Simulation summary

tetragonal Ruddlesden-Popper Sr3Hf2O7 in I4/mmm was studied in hybrid DFT (HSE06), where its theoretical lowest direct bandgap equals 5.49 eV, its density equals 6.89 g/cm3 and its signed distance to the hull of all other phases (positive above) equals 27 meV/atom.